Simulation summary

hexagonal TiNbS2 (P-6m2)
functional: phonons alone in PBEsol, at 300 K
mean free path of electrons at 300 K: 7.1 nm